Task: estimate the DFT-r2SCAN result for Al3Zn3Nb in R-3m.
Answer: ratio of absorption cross-section to particle volume for a small sphere suspended in water at wavelengths of 400 to 700 nm 12 μm²/μm³ and ratio of absorption cross-section to particle volume for a small sphere suspended in water at wavelengths of 700 to 1350 nm 9.3 μm²/μm³

Task: estimate the DFT-r2SCAN result for CuInGa5 in P4/mmm.
Answer: plasma frequency 9.02 eV, Fermi-surface rms average of v_F 12.3 ×10⁵ m/s, product of resistivity and mean free path 7.82 ×10⁻¹⁶ Ω m², minimum plasma frequency 8.57 eV, maximum plasma frequency 9.24 eV and best-axis ρλ 7.46 ×10⁻¹⁶ Ω m²

Q: What does DFT-r2SCAN give for Al5Rh6Mn in Cmmm?
A: The average volume per atom is 13 Å³/atom.

Task: estimate the r2SCAN+rVV10 result for NaLiSnSe2 in C2/m.
Answer: Bader volume averaged over Na sites 10.7 Å3, Bader volume averaged over Li sites 3.4 Å3, Bader volume averaged over Sn sites 31.6 Å3 and Bader volume averaged over Se sites 40.9 Å3

Task: estimate the DFT-r2SCAN result for AlCu4La2Si3 in P-4m2.
Answer: mean atoms-in-molecules (AIM) charge on La 1.50 e, mean atoms-in-molecules (AIM) charge on Cu -0.68 e, mean atoms-in-molecules (AIM) charge on Al 1.27 e and mean atoms-in-molecules (AIM) charge on Si -0.51 e

Task: estimate the r2SCAN shifted to the HSE06 gap result for Np3PaCs2O12 in P-1.
Answer: 589 nm refractive index along an indicatrix axis inclined at 26° to b 2.00, refractive index at 589 nm for light polarized at 54° to a 2.02 and refractive index at 589 nm at 26° to the c axis 2.03

Q: What does DFT-r2SCAN give for CuRh4Ni4 in I4/mmm?
A: The modulus of rigidity is 97.1 GPa, the modulus of elasticity is 253 GPa, the Poisson's ratio σ is 0.31, the D_calc is 10.6 g/cm³, the bulk modulus (K) is 216 GPa and the elastic anisotropy index Aᵁ is 0.89.

Task: estimate the r2SCAN+rVV10 result for ordered Mg0.5Cd0.5Se0.5S0.5 in P3m1.
Answer: m* of holes parallel to the (001) plane 1.5 m_e and hole effective mass along c 2.1 m_e

Task: estimate the DFT-r2SCAN result for Tc2Am5O12 in C2/m.
Answer: magnetization 1.27 T and spin polarization P at the Fermi energy 100 %

Q: What does DFT-r2SCAN give for Ca2MgPtAl3Ge2 in Amm2?
A: The resistivity–mean free path product along the worst axis is 26.0 ×10⁻¹⁶ Ω m².

Task: estimate the DFT-r2SCAN result for Pt2Mg5Y in Immm.
Answer: unscreened free-carrier plasma energy ħω_p 5.18 eV, minimum unscreened ħω_p over polarizations 4.83 eV, lowest bulk plasmon energy 11.43 eV, Q_LSP (−ε′/ε″) at 633 nm 0.95, α_s (opaque sample) 27 % and luminous transmittance T_lum for a 10 nm thin film 32 %

Task: estimate the DFT-r2SCAN result for Ag2CrO5 in C2/c.
Answer: electron effective mass along a direction 12° from [100] 2.2 m_e, electron effective mass at 12° from the normal to the ab plane 7.0 m_e and electron mass parallel to the b-axis 7.8 m_e